DFT results

When neutral Vac_Sn (site 2 of 2) in Sn2Ge3SiN8 (Pm) (28-atom simulation cell, with respect to the elemental phases) is calculated with DFT (PBE) (remark: doubtful), the formation enthalpy is 7.0 eV.

When neutral Vac_N in rock-salt zirconium nitride (Fm-3m) (Zr-rich limit, 32-atom supercell) is calculated with DFT (PBE) (remark: doubtful: it includes the strain energy of another functional's geometry), the formation enthalpy is -0.3 eV.

When neutral Te_Se (site 1 of 2) in ordered ZnSe0.4Te0.6 (Cm) (30-atom simulation cell, with respect to the elemental phases) is calculated with DFT (PBE) (remark: doubtful: it includes the strain energy of another functional's geometry), the formation enthalpy is 0.6 eV.

We ran PET-OMat-S (machine-learned potential) on a neutral C vacancy (site 5 of 8) in Hf2Ta3Nb3C8 (P1) (32-atom cell, from the pure elements) and found that its formation enthalpy is 0.8 eV.

We ran rVV10 on a neutral Ge-on-Bi antisite in GeBiSbS4 (R3m) (28-atom cell, from the pure elements) and found that its formation enthalpy is 0.2 eV.

When a neutral Re vacancy in TaRe (Cmmm) (32-atom cell, Re-rich) is calculated with r2SCAN meta-GGA, the formation enthalpy is 3.4 eV.

We ran rSCAN on a neutral Si vacancy (site 5 of 5) in SnSi5C6 (P3m1) (36-atom cell, from the pure elements) (remark: doubtful: it includes the strain energy of another functional's geometry) and found that its formation enthalpy is 7.3 eV.

We ran PW91 on neutral Mo_W in ordered W0.5Mo0.5O3 (P4mm) (32-atom simulation cell, with respect to the elemental phases) and found that its formation enthalpy is 1.0 eV.